Task: estimate the r2SCAN ΔSCF on r2SCAN+rVV10 geometries result for a surface Hf atom (bonded to 6 O, and to Cl of the adsorbate; 1.7 Å below the adsorbate-free surface's top heavy atom; one of 2 alike) beside the adsorbed product of the step O-H* + HfCl4 → O-HfCl3* + HCl on hydroxylated monoclinic HfO2(-111), with 2.3 terminal OH and 2.3 bridging OH per nm² (coverage 0.76 per nm²) (remark: its lab check passed, but had no case like this; the product may have lower forms; less sure for a transition metal in a compound).
Answer: ΔBE(Hf 4f7/2) vs. the substrate peak 0.14 eV, Hf 4f7/2 XPS shift due to initial-state effects, measured from the substrate's own peak 0.12 eV and Hf 4f7/2 core-level shift from the substrate line (final-state part only) 0.02 eV